DFT results

Crystal & Case & Theory & Remark & Maximum total ionisation cross section by electron impact [Å²] & Position of the maximum in the electron ionisation cross-section [eV] \\
\hline
gaseous SOCl2 & name: thionyl chloride & binary-encounter-Bethe (BEB) theory on Hartree-Fock orbitals with an ωB97M-V threshold & not checked against measurements & 9.73 & 80 \\
gaseous AlBr3(PMe3) & name: tribromo(trimethylphosphine)aluminium & binary-encounter-Bethe (BEB) theory on Hartree-Fock orbitals with an ωB97M-V threshold & not checked against measurements & 26.2 & 64 \\